gaseous MoCpH(CO)3 (name: tricarbonyl(cyclopentadienyl)hydridomolybdenum) was studied in ωB97M-V without VV10//ωB97X-D3(BJ) (remark: not checked against measurements), where its mean electronic polarisability at zero frequency equals 20.2 Å3.
The etch step (*Si)2(*SiF)GeF + F2(g) → (*Si)(*SiF)GeF2 + *SiF (F2 breaking the Ge-Si back bond) on Si0.5Ge0.5(100) 2×1 with a single F bonded to each dimer atom (bonded neighbors of one Ge in the initial state: F (1.74 Å), Si (2.40 Å), Si (2.41 Å), Si (2.46 Å), lateral cell area 1.22 nm²) was studied in RPBE//r²SCAN+rVV10 (remark: not checked against measurements; one random arrangement of the alloy), where its ΔE_rxn (separated reactants → product) equals -5.44 eV.
Within r²SCAN, an O atom (bonded to 2 Ga and 1 Zn; 3.08 Å from the defect) at an O vacancy holding one H (charge -1; as H on metal; the missing O was bonded to 3 Ga; nearest metals Ga at 1.6 Å, Ga at 1.8 Å, Ga at 2.1 Å, Ga at 3.4 Å and Ga at 3.6 Å) in amorphous In-Ga-Zn oxide (In:Ga:Zn = 1:3:2) (remark: such values missed their lab check; a learned potential made the glass; metals trap two of the electrons, and in HSE06 such forms are almost never as stable as charge +1) is found to have an oxygen-17 quadrupolar coupling C_Q of 5.97 MHz and an EFG asymmetry parameter η of 0.70.
The reaction Al(dmae)* + F* + Hdmae(g) → Al(dmae)2* + HF(g) (dmae = 2-dimethylaminoethoxide) at a top Al atom (originally bonded to 3 O and 3 F) on fluorinated α-Al2O3(0001), with 15.3 F per nm² (1.37 nm² cell) was studied in r²SCAN+rVV10 (remark: not checked against measurements; a state may be metastable), where its energy of reaction for ligand uptake equals 0.53 eV.
Within HSE, Cs adatom on a freestanding 2H-WS2 monolayer (remark: such sites, shapes and spins missed their lab check) is found to have a net spin polarization N_↑ − N_↓ in the +1 charge state of 0.0 μB, a separation between the Cs atom and its closest neighbour, S, for q = +1 of 3.61 Å, a height of the Cs atom above the outermost atomic plane (q = +1) of 3.10 Å and a Cs Bader charge, charge state +1 of 0.94 e.
The reaction Mo(CO)6 → Mo(CO)5* + CO at a full inhibitor layer of benzenethiol (bound by PhSH + NH2* → C6H5S* + NH3; 3.4 per nm²), less one molecule per cell, on amorphous Si3N4 with 4.3 NH2 and 4.3 NH per nm² (1.16 nm² cell) was studied in r²SCAN+rVV10 (remark: an unconfirmed saddle; one patch of a glass that a learned potential made; the slab has a lower form), where its QTAIM charge of the reacting N atom at the transition state equals -1.59 e, its QTAIM charge of the reacting Mo atom at the transition state equals 1.46 e and its QTAIM charge of the reacting C atom at the transition state equals 1.09 e.
Within r²SCAN, an O atom (bonded to 1 In and 3 Zn; 3.22 Å from the defect) at an O vacancy holding two H (charge 0; as two H on metals; the missing O was bonded to 1 In and 3 Zn; nearest metals Zn at 1.9 Å, Zn at 2.1 Å, Zn at 2.2 Å, In at 2.3 Å and Zn at 3.0 Å) in amorphous In-Zn oxide (In:Zn = 1:3) (remark: such values missed their lab check; a learned potential made the glass) is found to have an oxygen-17 quadrupolar coupling C_Q of -0.84 MHz and an EFG asymmetry parameter η of 0.51.
Si:Hf0.5Zr0.5O2 in the antipolar Pbca phase, 6.25 cation% Si (film constrained in plane to the (111) net of the polar phase, biaxially strained by -1%, own lowest-energy orientation, alloy modeled by one Hf15Zr15Si2O64 SQS) was studied in DFT-LDA (remark: not checked against measurements), where its energy referenced to the polar Pca21 film equals 6.9 meV per formula unit.
The band of the C-H stretch of CH bonded to three C (mixed with the motion of the slab's own bonds; 16 modes per cell) on diamond(100)-(2×1), with one H on each dimer atom (slab model with a cell area of 1.0 nm²) was studied in GGA-PBEsol, where its intensity-weighted average harmonic wavenumber equals 2957 cm-1.
Within ωB97X-D3(BJ), the silylation channel of the gas-phase TaBr5 + Si2H6 reaction leading to Ta(SiH3)Br4 + SiH3Br is found to have a ΔS of reaction at 1 bar and 298 K of 11.8 J/(mol K) and a ΔZPVE from reactants to products of 2.9 kJ mol⁻¹.
Within DFT-LDA, polar orthorhombic (Pca21) ZrO2 with Be on 6.25% of the cation sites and compensating vacancies on 3.12% of the O sites (stress-free, one quasi-random Zr30Be2O62 cell, uniform polarization reversal with oxygen crossing the cation planes, through Pbcm) (remark: not checked against measurements) is found to have an energy barrier for polarization reversal of 127.2 meV per formula unit, a total energy change on polarization reversal with the dopant configuration frozen of 13.4 meV per formula unit and a switched charge density along c divided by two (P_s) of 68.5 μC/cm2.
Within DFT-LDA, wurtzite AlN with 8.33% Ca and 8.33% Zr on the cation sublattice (fully relaxed, single Al40Ca4Zr4N48 SQS) (remark: the same calculation in HSE06 missed its lab check) is found to have a calculated band-gap energy (counting any defect levels) of 2.24 eV.